Simulation summary

Crystal  Symmetry  System  Method  Remark  Result
breaking of the Si-O bond in a cluster model of SiO2, SiF3-OSiF3, on reaction with F⁻ in the aqueous phase  -  3 additional explicit H₂O, etchant at 1 mol L⁻¹, associative reaction path  PBE0-D3(BJ)/SMD//B3LYP-D4  this method missed its lab check; the change with temperature is unreliable  log10 of the pseudo-first-order Eyring rate constant per bond in s⁻¹ at 80 °C and 1 mol/L etchant 6.3
Ru(CO)3_ads on ruthenium (0001)  -  -  r²SCAN+rVV10//rev-vdW-DF2  the same calculation in rev-vdW-DF2 missed its lab check  formation energy w.r.t. Ru(s) + CH4(g) + H2O(g) + H2(g) 4.07 eV
Cu2O(100) slab with 5.6 bridge-bonded OH per nm² (native Cu oxide model)  -  reaction RuCp2 → C10H9Ru* + H* (by C-H scission, and then H2O leaves to the gas, taking the surface's OH with it; RuCp2 = bis(cyclopentadienyl)ruthenium), 1.43 nm² supercell  optB88-vdW//r²SCAN+rVV10  r2SCAN+rVV10 missed its lab check on barriers; a lower path may exist  energy barrier with respect to the adsorbed state 1.58 eV; E_TS relative to the separated reactants 0.72 eV
Zr adatom on the Si-terminated (010) surface of CrB-type ZrSi  -  non-reconstructed surface, lowest-γ termination  RPBE + transition-state theory with r²SCAN vibrations  the same calculation in r2SCAN missed its lab check on pure metals' adatoms; uses lower magnetic states in which it wasn't relaxed  log10 of the [001]-direction defect diffusion coefficient in cm²/s at 300 °C -5.4; log10 of the surface mass-transport diffusivity δD (cm³/s) at 100 °C along [001], stoichiometric crystal -47.6; log10 of the surface mass-transport diffusivity δD (cm³/s) at 300 °C along [001], stoichiometric crystal -34.2; log10 of the surface mass-transport diffusivity δD (cm³/s) at 400 °C along [001], stoichiometric crystal -30.5
cadmium selenide  No. 186  IDB*-type inversion domain boundary on the (10-10) plane, after shear displacement parallel to the boundary plane, starting from the ideal structure  r²SCAN  -  expansion normal to the fault plane 0.106 Å
amorphous AlOF  -  reaction Al* + 3 F* + Hhfac(g) → Al vacancy + AlF2(hfac)(g) + HF(g) at a top Al atom (originally bonded to 4 F and 2 O), reconstructed surface, 1.39 nm² cell  r²SCAN+rVV10  this method missed its lab check on which materials etch; one site of one small amorphous model  overall energy of reaction per atom etched 4.64 eV
the reaction Ta(NH2)Cp(CO)* → TaCp(CO)* + NH2* on N-terminated ε-TaN(10-11)  -  -  RPBE//rev-vdW-DF2  -  activation energy from the adsorbed reactant 0.71 eV
clean Mo(110)  -  reaction Mo(NtBu)2(NMe2)2 → Mo(NtBu)(NMe2)2* + NtBu* (Mo(NtBu)2(NMe2)2 = bis(tert-butylimido)bis(dimethylamido)molybdenum) at a full inhibitor layer of butanal (bound by butanal → C4H7O* + ½ H2; 5.9 per nm²), A = 1.54 nm², P = 10 Pa  transition-state theory on rev-vdW-DF2//r²SCAN+rVV10  not checked against measurements; a structure isn't fully relaxed; a surface atom is drawn up, over an unknown barrier; from a constrained structure, not a true saddle; its electronic state is in doubt; the inhibitors move aside, over an unknown barrier; with estimated vibrations  log10 of the first-order rate constant for reaction of the adsorbed species, in s⁻¹, at 250 °C -50.7
clean NiSi(010) with adsorbed RuO4, face indexed in Pnma with b the shortest axis  -  intact molecule, surface coverage 0.89 nm^-2  r²SCAN+rVV10  partly dissociated, with a bond stretched by over 18%; the thin slab distorts; the surface is metastable, as it has a lower form; at best metastable, as a reacted form is lower in r2SCAN+rVV10  adsorbate net charge from Bader analysis -3.52 e; ΔWF on adsorption 0.82 eV; magnitude of the net Hirshfeld spin moment on the adsorbate 0.99 Bohr magnetons
transition state of the gas-phase ligand exchange Ir(acac)(CO)2 + Si2H6 → IrH(CO)2 + CH3C(O)CHC(CH3)OSiH2SiH3  -  singlet path, step 2 of 2; acac: acetylacetonate  ωB97X-D3(BJ)  -  Ir–O distance (bond broken in the reaction) 2.19 Å; Mayer bond order (MBO) of the Ir–O bond cleaved during the reaction 0.34; Si–H distance (bond broken in the reaction) 2.91 Å; Mayer bond order (MBO) of the Si–H bond cleaved during the reaction 0.00; separation of the iridium and hydrogen atoms between which the reaction forms a bond 1.63 Å; Ir-H MBO (bond formed on reaction) 0.84
the reaction TaF5* → TaF4* + F* on Al-terminated Al3Ta(110)  -  -  RPBE//rev-vdW-DF2  this method puts whole depositions too far uphill  Δ_rE for separately adsorbed species -0.25 eV
reaction hfac* + O* → CF3C(O)CC(CF3)O* + OH* on Rh(111)  -  hfac: hexafluoroacetylacetonate  rev-vdW-DF2  this method missed its lab check  E_act vs. separately adsorbed reactants 1.44 eV
the reaction SiCl3OC(CH3)(CHC(CH3)(O))* → acac* + SiCl3* on Si-terminated MnP-type RhSi(011) (axes b < a < c)  -  acac: acetylacetonate  rev-vdW-DF2  not checked against measurements; a lower, chelated state may have been missed  Δ_rE for separately adsorbed species -0.36 eV
Ta in place of one Mo atom 4.6 Å below the Mo/Si-terminated tetragonal MoSi2(110) surface  -  -  r²SCAN+rVV10 on rescaled rev-vdW-DF2 geometries  the same calculation in rev-vdW-DF2 missed its lab check on pure metals  substitutional energy of Ta at the Mo site (μ_Ta and μ_Mo from the pure solids) 0.49 eV
amorphous Si2N2O surface terminated with 1.7 NH2, 3.4 OH and 3.4 NH groups per nm²  -  reaction Ru(tmm)(CO)3 → Ru(tmm)(CO)2* + CO (Ru(tmm)(CO)3 = tricarbonyl(trimethylenemethane)ruthenium), A = 1.18 nm², P = 10 Pa  transition-state theory on r²SCAN+rVV10  this method missed its lab check on sticking probabilities; its edge-sharing tetrahedra may be unusually reactive; one patch of a glass that a learned potential made; the slab has a lower form; with estimated vibrations  log10 of the net rate per site in s⁻¹ at 150 °C, ignoring competing reactions -12.1; log10 of the net rate per site in s⁻¹ at 250 °C, ignoring competing reactions -9.8; log10 of the net rate per site in s⁻¹ at 350 °C, ignoring competing reactions -8.2; log10 of the net rate per site in s⁻¹ at 450 °C, ignoring competing reactions -7.0
OH-covered a-InGaZnO4 with 6.9 OH nm⁻²  -  reaction O-H* + O-AlMeCl* → (O)2AlCl* + CH4 (later ligand exchange; following O-H* + AlMe2Cl → O-AlMeCl* + CH4; the grafted Al is bonded to one O and one OH of the surface), 1.16 nm² surface cell  ωB97M-V//r²SCAN+rVV10  not checked against measurements; one patch of a glass that a learned potential made  ΔE_rxn (separated products) 0.56 eV; reaction energy to infinitely separated products (best site among those sampled) 0.11 eV; ΔE(ads. products), pre-desorption reaction energy 0.37 eV; desorption energy of the volatile product 0.19 eV
C2H6(ads) on Mo5Si3(110) with Si termination  -  -  rev-vdW-DF2  this method missed its lab check  binding energy to the surface (negative if bound) -0.24 eV; formation energy relative to CH4(g) and H2(g) 0.47 eV
Ge_Sn point defect in suspended monolayer 1T-SnS2  -  -  HSE06  depends on the cell's size; such values missed their lab check  (0/-) charge transition level above the VBM 2.66 eV; (0/-) charge transition level below the CBM -0.13 eV; (0/-1) charge transition level relative to the vacuum level -4.78 eV
CO/h-BN (freestanding monolayer)  -  intact molecule, surface coverage 0.74 nm^-2  ωB97M-V//r²SCAN+rVV10  not checked against measurements  ΔE_ads (negative means binding) -0.13 eV
decomposition of adsorbed SiH2N(CH3)2 to adsorbed SiHN(CH3)2 and adsorbed H on silicon-terminated TiSi(210) (indexed with b < c < a)  -  -  harmonic transition-state theory on rev-vdW-DF2  this method missed its lab check on barriers  log10 of the rate constant of the forward reaction in s⁻¹ at 200 °C 10.6; log10 of the rate constant of the forward reaction in s⁻¹ at 300 °C 11.1; log10 of the rate constant of the forward reaction in s⁻¹ at 400 °C 11.4; log10 of the reverse reaction rate per site in s⁻¹ at unit coverages and 300 °C 11.4
[FeI(H2O)5]²⁺ complex in water  -  high-spin octahedral, S = 5/2  B3LYP-D4/C-PCM with no outer waters  -  bond distance d(O–H) for the H with the most positive atomic charge 0.973 Å; ZPVE 327.5 kJ/mol; CN(Fe) 6
silicon-I  -  Zn_Si-F_i complex, charge +1, spin 1, about Cs symmetry, nucleus: Si with 3 Si at 2.32 to 2.34 Å and 1 Zn at 2.44 Å, with the most spin  r²SCAN on HSE06 geometries  the ground state is unsure; not fully relaxed; sensitive to the k-mesh; the isotropic part lacks core polarization  isotropic hyperfine constant a(²⁹Si) -26.1 MHz; ²⁹Si anisotropic HFCC A_aniso (A∥ = A_iso + 2A_aniso) -14.0 MHz
alpha-quartz SiO2  P3221  Ge on Si's site next to Ge on Si's site, charge -1, spin 1/2, about C1 symmetry  r²SCAN on HSE06 geometries  this charge is never the stable one  combined contribution of all germanium atoms to the net spin magnetisation 0.42 electrons; combined contribution of all oxygen atoms to the net spin magnetisation 0.56 electrons; combined contribution of all silicon atoms to the net spin magnetisation 0.02 electrons
GaSb  F-43m  coherent twin boundary on (111), a rotation twin, under 3% tensile strain along the plane's normal, counting the work against that constant stress, repeated every 36 Å  TASK on r²SCAN geometries  not checked against measurements; a shift away from the gap comes only from the repetition  calculated BGN 0.000 eV; VBM shift relative to the perfect crystal 0.008 eV; CBM shift relative to the perfect crystal 0.008 eV
initially bare anatase TiO2(101), after replacing 3.4 O per nm² by S  -  reaction O(surface) + H2S(g) → S(surface) + H2O(g), 1.16 nm² cell  RPBE//r²SCAN+rVV10  not checked against measurements  mean reaction energy between zero coverage and this coverage 0.38 eV; average reaction energy from 2.6 per nm² to this coverage 0.40 eV
amorphous indium gallium zinc oxide with an atomic ratio of In:Ga:Zn = 1:3:6  -  Ga atom (bonded to 4 O at 1.82 to 1.91 Å), defect-free, melt-quenched sample 1  r²SCAN  such values missed their lab check; a learned potential made the glass  gallium-71 quadrupolar coupling C_Q 11.8 MHz; asymmetry η_Q of the quadrupole coupling tensor 0.67
Sr-site-substituted SrTiO3 in the perovskite structure (1 Ba per 4 f.u.)  -  (111) film clamped to the lattice of SrRuO3, space group Pm, pseudocubic axes a ≤ b ≤ c, single domain at 0 K and fixed strain  r²SCAN+rVV10 with PBEsol's Born charges and ε∞  this method missed its lab check; functionals disagree on how polar it is; for one orientation of the dopants; seems to include a switch that may be irreversible; the cell is polar, so this may be a frozen ferroelectric's response; omits the quantum motion that keeps real SrTiO3 non-polar  large-signal ε_r (E ⊥ film plane, ±1 MV/cm) 332; out-of-plane induced polarization at 1 MV/cm (stiffer sense) 8.06 μC cm⁻²; ESD (1 MV/cm, field normal to film, stiffer sense) 3.61 J/cm³
fragmentation of an isolated C4H2 molecule into CHCC⁻ and CH upon electron attachment  -  parent molecule: butadiyne  ωB97M-V//ωB97X-D3(BJ)  not checked against measurements; a ground state's spin is unsure  0 K thermochemical limit for the reaction 6.78 eV
Rh(111)/Si-terminated 3C-SiC(111) coincidence interface containing P  -  one solute atom per 0.75 nm², with SiC strained 0.7% and 0.7% to fit a 4:3 surface-cell match at 30° rotation  RPBE  the same calculation in r2SCAN missed its lab check; an idealized interface, with no sites tried inside the SiC; the conductor would break within itself first; includes a transfer of charge that parted faces wouldn't have  change in ideal work of separation per segregant atom, Rice-Wang thermodynamic model, segregant on the SiC fracture surface (negative if embrittling) -1.30 eV
gaseous SiH3(NHtBu)  -  name: (tert-butylamino)silane  ωB97M-V//ωB97X-D3(BJ)  -  energy change of the cation on relaxation from the neutral geometry -0.44 eV
amorphous Al2O3 film surface with an areal OH density of 7.2/nm²  -  reaction MoO2Br2 → MoO2Br* + Br* at a full inhibitor layer of acetylacetone (enol) (bound by Hacac + OH* → C5H7O2* + H2O; 3.6 per nm²), less one molecule per cell,, 1.11 nm² supercell  optB88-vdW//r²SCAN+rVV10  not checked against measurements; from a constrained structure, not a true saddle; one patch of a glass that a learned potential made; the slab has a lower form  E_TS relative to the separated reactants 0.00 eV; energy barrier with respect to the adsorbed state 1.07 eV; E_TS(inhibited) − E_TS(uninhibited), each at its best site 0.35 eV
β-gallium oxide  -  N_O-N_O complex, charge +1, spin 1/2, on the O site with 3 Ga at a mean 1.87 Å and the O site with 3 Ga at a mean 1.87 Å, about C2h symmetry, nucleus: Ga with 6 O at 1.93 to 2.08 Å, 3.74 Å from the atom with the most spin, mean of 4 alike  HSE06  this charge is never the stable one; the isotropic part lacks core polarization  principal value of A(⁶⁹Ga) closest to zero -3.61 MHz; gallium-69 hyperfine parameter along the principal axis of second-strongest coupling -4.69 MHz; principal value of A(⁶⁹Ga) with the greatest magnitude -4.80 MHz